According to SevenNet-0 (machine-learned potential), ScCuO₂ (P6̄m2) has an energy of formation of -2.01 eV per atom.
At the DFT (LDA) level, SnSi₅Ge₆ (Pmm2) shows an energy of formation of 0.05 eV per atom.
At the DFT-PBE level, Al₃ZnPd₁₂ (P4/mmm) shows an energy of formation of -0.53 eV per atom.
According to SevenNet-l3i5 (machine-learned potential), SrAl2ZrO6 (P4/mmm) has an energy of formation of -2.90 eV per atom.